Computed values

According to r2SCAN, Cu₄Pd₂Sr₃As₆(116) surface [I4̄m2, #119] has a surface formation energy of 0.66 J m-2. According to r2SCAN, the (001) surface of Cr2Mn3As3 [I4/mmm] has a surface formation energy of 0.68 J m-2. At the r2SCAN level, In₅S₇(203̄) surface [C2/m, #12] shows a surface formation energy of 0.35 J m-2. At the r2SCAN level, Pt₂TiZr₃N(110) surface [Fd3̄m, #227] shows a surface formation energy of 2.27 J m-2. According to r2SCAN, the (10-11) surface of VO [P63/mmc] has a surface formation energy of 1.87 J m-2. At the r2SCAN+U level, the (111) surface of TiNb6V4O14 [C2/c] shows a surface formation energy of 1.95 J m-2. According to r2SCAN+U, super-tetragonal FeBiO₃(100) surface has a surface formation energy of 0.98 J m-2. According to r2SCAN, Al₄Rh₃Ru(110) surface [Im3̄m, #229] has a surface formation energy of 2.34 J m-2.